Simulation summary

YHI2 (space group P6_3/mmc, No. 194) was studied in DFT (r2SCAN), where its electronic permittivity, as AMSET was given it equals 5.0, its holes' deformation potential equals 1.6 eV and its share of polar phonons in the pure crystal's scattering of holes at 300 K equals 93 %.